Calculated properties

MoPdTiZr(110) slab [F-43m, no. 216], film thickness 6.8 Å by r²SCAN → work function 4.32 eV